DFT results

| Crystal | Symmetry | System | Functional | Remark | Result |
|---|---|---|---|---|---|
| Ag2CdSe3SiTe | No. 8 | Ga(i) defect | r2SCAN+rVV10, against HSE06's band edges | - | depth of the deepest CTL from the closest band edge 0.09 eV |
| Bi3SbTe6 | P21/m | interstitial Ga | r2SCAN+rVV10, against HSE06's band edges | - | depth of the deepest CTL from the closest band edge 0.30 eV |
| Ga2O6Sr3 | No. 139 | F(i) defect | r2SCAN, against HSE06's band edges | - | depth of the deepest CTL from the closest band edge 0.51 eV; acceptor energy level EA measured from the top of the valence band 0.51 eV |
| protoenstatite (magnesium metasilicate) | - | Vac(Mg) defect | r2SCAN, against HSE06's band edges | - | depth of the deepest CTL from the closest band edge 2.90 eV |
| Ba3Ge2Se7 | No. 14 | K(Ba) defect | r2SCAN+rVV10, against HSE06's band edges | - | depth of the deepest CTL from the closest band edge 0.50 eV; acceptor energy level EA measured from the top of the valence band 0.50 eV |
| Ca6HfO8 | No. 225 | Vac(Ca) defect | r2SCAN, against HSE06's band edges | - | depth of the deepest CTL from the closest band edge 1.63 eV |
| HgAl2Te4 | I-4 | Be on Al's site | r2SCAN+rVV10, against HSE06's band edges | - | depth of the deepest CTL from the closest band edge 0.42 eV; donor depth below Ec 1.72 eV; acceptor energy level EA measured from the top of the valence band 0.42 eV; classical carrier capture barrier ΔEb 0.78 eV; E_peak of the acceptor emission 1.13 eV |
| Cd2CuGaSe4 | No. 121 | Cd(i) defect | r2SCAN+rVV10, against HSE06's band edges | - | depth of the deepest CTL from the closest band edge 0.22 eV |
| GeI8In2 | No. 12 | Zn(In) defect | r2SCAN+rVV10, against HSE06's band edges | - | depth of the deepest CTL from the closest band edge 0.82 eV; dopant acceptor ionisation energy from the valence-band edge 0.82 eV |
| AlIn2Sb3 | No. 119 | H(i) defect | r2SCAN+rVV10, against HSE06's band edges | - | depth of the deepest CTL from the closest band edge 0.36 eV; donor depth below Ec 0.57 eV; acceptor energy level EA measured from the top of the valence band 0.36 eV; defect formation energy of interstitial hydrogen in the +1 charge state for EF at the top of the valence band 1.48 eV |
| β-bismuth niobate | - | Mg(i) defect | r2SCAN, against HSE06's band edges | - | depth of the deepest CTL from the closest band edge 0.54 eV |
| Ba7Bi4O | No. 12 | H(i) defect | r2SCAN+rVV10, against HSE06's band edges | - | depth of the deepest CTL from the closest band edge 0.27 eV; donor depth below Ec 0.27 eV; acceptor energy level EA measured from the top of the valence band 1.05 eV; defect formation energy of interstitial hydrogen in the +1 charge state for EF at the top of the valence band -0.45 eV |
| Al2Ca5Sb6 | No. 55 | H(i) defect | r2SCAN+rVV10, against HSE06's band edges | - | depth of the deepest CTL from the closest band edge 0.13 eV; donor depth below Ec 0.50 eV; acceptor energy level EA measured from the top of the valence band 0.13 eV; defect formation energy of interstitial hydrogen in the +1 charge state for EF at the top of the valence band 1.35 eV |
| CaO4Y2 | No. 227 | Na(Y) defect | r2SCAN, against HSE06's band edges | - | depth of the deepest CTL from the closest band edge 1.72 eV |
| Mg3ZnTe4 | P-43m | Cu on Mg's site | r2SCAN+rVV10, against HSE06's band edges | - | depth of the deepest CTL from the closest band edge 0.91 eV; donor depth below Ec 2.57 eV; EA − EV for Cu 0.91 eV |
| Ca5Sn2As6 | Pbam | interstitial H | r2SCAN+rVV10, against HSE06's band edges | - | depth of the deepest CTL from the closest band edge 0.07 eV; donor depth below Ec 0.07 eV; acceptor energy level EA measured from the top of the valence band 0.73 eV; defect formation energy of interstitial hydrogen in the +1 charge state for EF at the top of the valence band 0.76 eV |
| PbFCl-type PrOCl | P4/nmm | interstitial H | r2SCAN+rVV10, against HSE06's band edges | 4f levels left out | depth of the deepest CTL from the closest band edge 1.89 eV; donor depth below Ec 1.89 eV; acceptor energy level EA measured from the top of the valence band 4.04 eV; defect formation energy of interstitial hydrogen in the +1 charge state for EF at the top of the valence band -1.60 eV |
| MgF2 | Pbcn | interstitial Al | r2SCAN, against HSE06's band edges | - | depth of the deepest CTL from the closest band edge 2.49 eV |
| ordered Sn0.75Ge0.25O2 | No. 71 | Co(i) defect | r2SCAN, against HSE06's band edges | - | depth of the deepest CTL from the closest band edge 1.11 eV |
| BiIn3S4 | Cc | interstitial Zn | a hydrogen-like model (on r2SCAN+rVV10's band mass) | a hydrogen-like estimate | depth of the deepest CTL from the closest band edge 0.04 eV |
| molybdenyl nitrate (MoO2(NO3)2) | No. 14 | C(N) defect | r2SCAN+rVV10, against HSE06's band edges | - | depth of the deepest CTL from the closest band edge 2.11 eV; donor depth below Ec 4.28 eV; dopant acceptor ionisation energy from the valence-band edge 2.11 eV |
| magnesium orthogermanate (Mg2GeO4) | No. 227 | Mg(i) defect | r2SCAN, against HSE06's band edges | - | depth of the deepest CTL from the closest band edge 2.17 eV |
| orthorhombic calcium metagermanate perovskite | - | Sn(Ca) defect | r2SCAN, against HSE06's band edges | - | depth of the deepest CTL from the closest band edge 1.03 eV |
| Cu2SeSiTe2 | No. 36 | N(i) defect | r2SCAN, against HSE06's band edges | - | depth of the deepest CTL from the closest band edge 0.29 eV |
| ordered In0.5Ga1.5O3 | No. 2 | Ag(i) defect | r2SCAN, against HSE06's band edges | - | depth of the deepest CTL from the closest band edge 0.90 eV |
| copper indium telluride (CuInTe2) | No. 122 | Sn(Cu) defect | r2SCAN, against HSE06's band edges | - | depth of the deepest CTL from the closest band edge 0.07 eV |
| ordered ZnGe0.5Si0.5P2 | No. 82 | Li(Zn) defect | a hydrogen-like model (on r2SCAN's band mass) | a hydrogen-like estimate | depth of the deepest CTL from the closest band edge 0.04 eV; acceptor energy level EA measured from the top of the valence band 0.04 eV |
| Bi12GeO20 | No. 197 | Cd(i) defect | r2SCAN, against HSE06's band edges | - | depth of the deepest CTL from the closest band edge 1.36 eV |
| gallium(III) arsenide (GaAs) | - | Cd(Ga) defect | a hydrogen-like model (on r2SCAN's band mass) | a hydrogen-like estimate | depth of the deepest CTL from the closest band edge 0.03 eV; ionisation energy of the Cd acceptor (EA − E_VBM) 0.03 eV |
| ordered CuAlSe1.5S0.5 | No. 5 | As(Se) defect | r2SCAN, against HSE06's band edges | - | depth of the deepest CTL from the closest band edge 1.06 eV; acceptor energy level EA measured from the top of the valence band 1.06 eV; classical carrier capture barrier ΔEb 2.99 eV; E_peak of the acceptor emission 1.26 eV |
| monoclinic germanium phosphide | No. 12 | H(i) defect | r2SCAN+rVV10, against HSE06's band edges | - | depth of the deepest CTL from the closest band edge 0.33 eV; donor depth below Ec 0.33 eV; acceptor energy level EA measured from the top of the valence band 0.78 eV; defect formation energy of interstitial hydrogen in the +1 charge state for EF at the top of the valence band 0.99 eV |
| HgSe4SiSr | No. 40 | As(Se) defect | r2SCAN+rVV10, against HSE06's band edges | - | depth of the deepest CTL from the closest band edge 0.80 eV; acceptor energy level EA measured from the top of the valence band 0.80 eV; classical carrier capture barrier ΔEb 0.71 eV; E_peak of the acceptor emission 1.11 eV |